Computed values

[r2SCAN+rVV10] rhombohedral Au3Pt3Te8 (R-3m): electronic density of states N(EF) with SO coupling = 0.49 per eV per atom